With PBE+U, we obtain for LiCrTiO4 (space group Imma) a calculated maximum bandgap in the neighbourhood of the Fermi energy of 2.519 eV and a calculated gap between the highest occupied and lowest unoccupied levels of 2.519 eV.
With rSCAN, we obtain for SnGe₂Se₃ (space group No. 156) (remark: doubtful: it includes the strain energy of another functional's geometry) a formation enthalpy of -0.22 eV/atom.
Calculations on Tl₃VSe₄ (space group No. 217) with GGA-PBEsol yield a length of lattice vector a of 7.658 angstrom.
With GGA-PBEsol, we obtain for a film with its surfaces parallel to the (100) planes of TiIrO₄ (about 10 Å thick ({110} on the underlying tetragonal axes)) a near-Fermi-level density of states (DOS, window half-width ≈ 0.2 eV) of 0.579 states/eV per atom.
Calculations on the LaYO₃ (112̄0) surface (space group No. 164) (7.5 Å film) with r2SCAN+D3(BJ)-ATM yield a conduction band minimum below the vacuum level of 1.06 eV.
Calculations on a film with its surfaces parallel to the (100) planes of NiCu (about 8 Å thick ({111} on the underlying cubic axes)) with GGA-PBEsol yield a net magnetization of 0.13 μB per atom.
With GGA-PBEsol, we obtain for the (010) surface of Nb2AsP (space group Imm2) (5.1 Å film) a specific surface energy of 2.80 J/m2.
Calculations on TiSnS₂Se₂ (space group No. 156) with r2SCAN+D3(BJ) yield a length of lattice vector a of 3.626 angstrom and a c-axis length of 12.02 angstrom.
Calculations on the FeCo₂ (0001) surface (space group No. 164) (6.2 Å film) with GGA-PBE yield a near-Fermi-level density of states (DOS, window half-width ≈ 0.2 eV) of 1.126 states/eV per atom, an electron spin polarization in an energy window around EF of -70.49 % and a largest single-site spin moment (m_max) of 2.519 μB.
With GGA-PBEsol, we obtain for Pt10Tl2AsP (space group Pmmm) a length of lattice vector a of 3.988 angstrom, a lattice constant b of 7.111 angstrom and a c-axis length of 7.977 angstrom.
With GGA-PBE, we obtain for NaLi₂N₃O₆ (space group No. 44) a mean clamped-ion dielectric constant of 2.467 and a directionally averaged long-wavelength refractive index of 1.571.
Calculations on Pb₂SeTe (space group No. 166) with GGA-PBE yield a mean atomic volume of 32.6 Å³/atom.
With PET-OMat-S (machine-learned potential), we obtain for Ti₂AlSi₂Ge (space group No. 5) a mean atomic volume of 15.2 Å³/atom.
Calculations on Ge₂Sb₂Te₅ (space group No. 8) with GGA-PBEsol yield a mean atomic volume of 29.9 Å³/atom.
Calculations on a neutral Si vacancy in CaF2-type NiSi₂ (24-atom cell) with r²SCAN yield an average displacement of first-nearest-neighbor atoms away from the defect site of 0.050 angstrom and a maximum host-atom displacement of 0.058 angstrom.
With GGA-PBEsol, we obtain for the (10-10) surface of wurtzite HgSe (space group P63mc) (7.5 Å film) a specific surface energy of 0.16 J/m2.